Simulation summary

| Crystal | System | Theory | Remark | Result |
|---|---|---|---|---|
| clean (100) surface of TiN | reaction C4H10O3P* + H2 → BuPO3H2 + H* at a full inhibitor layer of butylphosphonic acid (bound by BuPO3H2 → PC4H10O3* + ½ H2; 5.6 per nm²), cell footprint 1.78 nm², gas pressure set to 10 Pa | transition-state theory on r2SCAN+rVV10 | this method missed its lab check on layers' densities and losses; a higher saddle may lie on the way | log10 of the site-normalised net rate (s⁻¹) at 150 °C, parallel reactions not considered -36.7; log10 of the site-normalised net rate (s⁻¹) at 250 °C, parallel reactions not considered -27.5; log10 of the site-normalised net rate (s⁻¹) at 350 °C, parallel reactions not considered -21.2; log10 of the site-normalised net rate (s⁻¹) at 450 °C, parallel reactions not considered -16.9 |
| a-SiO2 (4.1 OH/nm²) | reaction [C4H12NSi]* + Mo(MeCp)(CO)2(NO) → [C4H12NSi]Mo(MeCp)(CO)(NO)* + CO (Mo(MeCp)(CO)2(NO) = dicarbonyl(methylcyclopentadienyl)(nitrosyl)molybdenum) at a full inhibitor layer of bis(dimethylamino)dimethylsilane (bound by SiMe2(NMe2)2 + H* → SiC4H12N* + C2H7N; 2.1 per nm²), 1.45 nm² surface unit cell | r2SCAN+rVV10 | an unconfirmed saddle; one patch of a glass that a learned potential made; the slab has a lower form | Bader partial charge on the reacting N atom in the transition-state structure -1.45 e; Bader partial charge on the reacting Mo atom in the transition-state structure 1.54 e; Bader partial charge on the reacting C atom in the transition-state structure 0.99 e |
| a-HfO2 (6.7 OH/nm²) | reaction O-H* + MoO2Cl2 → O-MoO2Cl* + HCl at a full inhibitor layer of bis(dimethylamino)dimethylsilane (bound by SiMe2(NMe2)2 + H* → SiC4H12N* + C2H7N; 1.7 per nm²), cell footprint 1.19 nm², gas pressure set to 10 Pa | transition-state theory on optB88-vdW//r2SCAN+rVV10 | not checked against measurements; a structure isn't fully relaxed; from a constrained structure, not a true saddle; one patch of a glass that a learned potential made; with estimated vibrations | log10 of the site-normalised net rate (s⁻¹) at 250 °C, parallel reactions not considered 4.2; log10 of the site-normalised net rate (s⁻¹) at 400 °C, parallel reactions not considered 4.1; log10 of the site-normalised net rate (s⁻¹) at 550 °C, parallel reactions not considered 4.0 |
| W(110)-(2×1)-O (0.5 ML, threefold hollow sites) | reaction RuO4 → RuO3* + O*, 1.13 nm² surface unit cell | rev-vdW-DF2//r2SCAN+rVV10 | r2SCAN+rVV10 missed its lab check on barriers; a bond of the adsorbed molecule is much longer than in the gas; a higher saddle may lie on the way; a lower path may exist; includes a rearrangement of the surface; other bonds change too | ΔE‡ (from the adsorbed state) 0.28 eV |
| clean (111) surface of copper | pentakis(dimethylamido)tantalum adsorbed on a full inhibitor layer of aniline (bound by aniline → C6H6N* + ½ H2; 5.4 per nm²), less one molecule per cell,, cell footprint 1.48 nm², gas pressure set to 10 Pa | transition-state theory on rev-vdW-DF2//r2SCAN+rVV10 | not checked against measurements; with estimated vibrations | log10 θeq of the intact molecule at 250 °C, neglecting reactions -11.1 |
| Ru(0001), with a quarter layer of O in hcp hollows (2×2) | reaction [C6H5N]H* + Hf(NMe2)4 → [C6H5N]Hf(NMe2)3* + HNMe2 (Hf(NMe2)4 = tetrakis(dimethylamido)hafnium) at a full inhibitor layer of aniline (bound by aniline → C6H6N* + ½ H2; 4.0 per nm²), 1.76 nm² cell | rev-vdW-DF2//r2SCAN+rVV10 | not checked against measurements; from a constrained structure, not a true saddle | transition-state energy referenced to the reactants at infinite separation 3.78 eV; ΔE‡ (from the adsorbed state) 4.39 eV |